Computed values

compound; space group; functional; calculated Eg [eV]
cubic PbPd2Mn; Fm-3m, #225; DFT-r2SCAN; 0.0